Simulation summary

At the a learned potential (on structures that it relaxed and DFT didn't) level, AgGaSiSe₄ [I4̄] (ion: Ag, by: vacancy, directions: 1) shows a migration barrier for Ag by vacancies, by a learned potential of 0.48 eV.